Q: What does DFT (PBEsol) give for In2Al2N3P (Pmm2)?
A: The lowest Γ-point phonon frequency excluding acoustic modes (imaginary reported as negative) is 78.60 cm-1.

Q: What does PET-OMat-S (machine-learned potential) give for stannite Cu2CoSnS4 (remark: not the ground state)?
A: The lowest Γ-point phonon frequency excluding acoustic modes (imaginary reported as negative) is 84.24 cm-1.